Crystal; System; Functional; Remark; ⁶⁷Zn quadrupole coupling constant (C_Q) [MHz]
amorphous multicomponent oxide with In, Ga and Zn cations in a mole ratio of 2:2:1; Zn atom (bonded to 4 O at 1.82 to 2.24 Å), undefected host, quenched structure no. 8; r²SCAN with semicore states; "such values missed their lab check; a learned potential made the glass"; -47.0